Task: estimate the r²SCAN+rVV10//rev-vdW-DF2 result for Mo(CH2CHCHCH2)3 adsorbed on O-precovered Mo(110) with 11.4 O atoms per nm² (supercell area of 1.75 nm²) (remark: the same calculation in rev-vdW-DF2 missed its lab check on clean surfaces; the layer has a lower arrangement that the search missed).
Answer: E_ad (negative = bound) -2.47 eV

Task: estimate the RPBE//rev-vdW-DF2 result for CH3CH2OH on Ir(111) in the presence of preadsorbed EtCp (1.9 ligands/nm²) (supercell area of 1.61 nm²) (remark: the same calculation in rev-vdW-DF2 missed its lab check on clean surfaces).
Answer: E_ad (negative = bound) -0.11 eV

Q: What does r²SCAN+rVV10//rev-vdW-DF2 give for HCOOH adsorbed on Cl-precovered Ru(0001) with 5.9 Cl atoms per nm² (supercell area of 1.02 nm²) (remark: the same calculation in rev-vdW-DF2 missed its lab check on clean surfaces)?
A: The E_ad (negative = bound) is -1.03 eV and the ΔE_ads relative to the clean surface (positive = weaker adsorption) is -0.01 eV.